Simulation summary

Task: estimate the transition-state theory on HSE06-D3(BJ)//r2SCAN+rVV10 result for the reaction O-H* + Hf(MeCp)2Me2 → O-Hf(MeCp)2Me* + CH4 (Hf(MeCp)2Me2 = dimethylbis(methylcyclopentadienyl)hafnium) at a full inhibitor layer of (dimethylamino)trimethylsilane (bound by SiMe3(NMe2) + H* → SiC3H9* + C2H7N; 2.8 per nm²) on amorphous SiO2 with 4.1 OH per nm² (1.45 nm² cell, gas at 10 Pa) (remark: not checked against measurements; a spectator ligand has slipped on or left its metal; from a constrained structure, not a true saddle; one patch of a glass that a learned potential made; the slab has a lower form; with estimated vibrations).
Answer: log₁₀ of the net reaction rate per surface site (s⁻¹) at 150 °C, side reactions ignored -23.7, log₁₀ of the net reaction rate per surface site (s⁻¹) at 250 °C, side reactions ignored -19.6 and log₁₀ of the net reaction rate per surface site (s⁻¹) at 350 °C, side reactions ignored -16.8

Q: What does transition-state theory on r2SCAN+rVV10 give for the reaction WCl5 → WCl4* + Cl* on amorphous HfO2 with 6.7 OH per nm² (1.19 nm² cell, gas at 10 Pa) (remark: this method missed its lab check on sticking probabilities; a higher saddle may lie on the way; includes a rearrangement of the surface; one patch of a glass that a learned potential made; other bonds change too; the product can fall back, so it assumes a further step that takes 1 s)?
A: The log₁₀ of the net reaction rate per surface site (s⁻¹) at 150 °C, side reactions ignored is 4.1, the log₁₀ of the net reaction rate per surface site (s⁻¹) at 250 °C, side reactions ignored is 3.9, the log₁₀ of the net reaction rate per surface site (s⁻¹) at 350 °C, side reactions ignored is 3.5 and the log₁₀ of the net reaction rate per surface site (s⁻¹) at 450 °C, side reactions ignored is 3.1.

Task: estimate the transition-state theory on optB88-vdW//r2SCAN+rVV10 result for the reaction RuO4 → RuO3* + O* at a full inhibitor layer of trimethoxy(propyl)silane (bound by Si(nPr)(OMe)3 → SiC6H15O3* + ½ H2; 1.9 per nm²), less one molecule per cell, on bare Ru(0001) (1.57 nm² cell, gas at 10 Pa) (remark: not checked against measurements; an unconfirmed saddle; its electronic state is in doubt; with estimated vibrations).
Answer: log₁₀ of the net reaction rate per surface site (s⁻¹) at 150 °C, side reactions ignored 4.3, log₁₀ of the net reaction rate per surface site (s⁻¹) at 250 °C, side reactions ignored 4.3 and log₁₀ of the net reaction rate per surface site (s⁻¹) at 350 °C, side reactions ignored 4.2

Task: estimate the transition-state theory on r2SCAN+rVV10 result for the reaction Mo(C6H6)2 → Mo(C6H6)* + C6H6 on a-Al2O3 with an OH site density of 7.2 sites/nm² (1.11 nm² slab cell, gas phase at 10 Pa) (remark: this method missed its lab check on sticking probabilities; a higher saddle may lie on the way; a lower path may exist; a structure isn't fully relaxed; an upper limit; one patch of a glass that a learned potential made; other bonds change too; the slab has a lower form).
Answer: log₁₀ of the net reaction rate per surface site (s⁻¹) at 150 °C, side reactions ignored -10.3, log₁₀ of the net reaction rate per surface site (s⁻¹) at 250 °C, side reactions ignored -8.2, log₁₀ of the net reaction rate per surface site (s⁻¹) at 350 °C, side reactions ignored -6.7 and log₁₀ of the net reaction rate per surface site (s⁻¹) at 450 °C, side reactions ignored -5.6

Task: estimate the transition-state theory on optB88-vdW//r2SCAN+rVV10 result for the reaction Hf(OtBu)4 → C16H35HfO4* + H* (by C-H scission; Hf(OtBu)4 = tetrakis(tert-butoxo)hafnium) at a full inhibitor layer of bis(dimethylamino)dimethylsilane (bound by SiMe2(NMe2)2 → SiC4H12N* + C2H6N*; 1.3 per nm²) on bare W(110) slab (1.48 nm² slab cell, gas phase at 10 Pa) (remark: not checked against measurements; assumes that the H is carried off; the inhibitors move aside, over an unknown barrier; with estimated vibrations).
Answer: log₁₀ of the net reaction rate per surface site (s⁻¹) at 150 °C, side reactions ignored -11.7, log₁₀ of the net reaction rate per surface site (s⁻¹) at 250 °C, side reactions ignored -10.9 and log₁₀ of the net reaction rate per surface site (s⁻¹) at 350 °C, side reactions ignored -10.3

Q: What does transition-state theory on HSE06-D3(BJ)//r2SCAN+rVV10 give for the reaction N-H* + Ru(EtCp)(NC4H4) → N-Ru(EtCp)* + pyrrole (Ru(EtCp)(NC4H4) = (ethylcyclopentadienyl)(pyrrolyl)ruthenium) on a-Si3N4 with 4.3 NH2/nm² and 4.3 NH/nm² (1.16 nm² slab cell, gas phase at 10 Pa) (remark: r2SCAN+rVV10 missed its lab check on sticking probabilities; its edge-sharing tetrahedra may be unusually reactive; one patch of a glass that a learned potential made; the slab has a lower form)?
A: The log₁₀ of the net reaction rate per surface site (s⁻¹) at 150 °C, side reactions ignored is -13.0, the log₁₀ of the net reaction rate per surface site (s⁻¹) at 250 °C, side reactions ignored is -9.8, the log₁₀ of the net reaction rate per surface site (s⁻¹) at 350 °C, side reactions ignored is -7.7 and the log₁₀ of the net reaction rate per surface site (s⁻¹) at 450 °C, side reactions ignored is -6.1.